Formula, Space group, Case, Functional, Atomic volume [Å3/atom]
BaSnO2S, P4/mmm, at 3 GPa, PET-OMat-S (machine-learned potential), 18.0
TiSn2PtSe8, C2/m, -, MACE-MPA-0 (machine-learned potential), 25.9
Sn4Ge3Si3, Imm2, -, PBE, 27.5
Mg10TlPb, C2, -, PET-MAD-S 1.6 (machine-learned potential), 23.2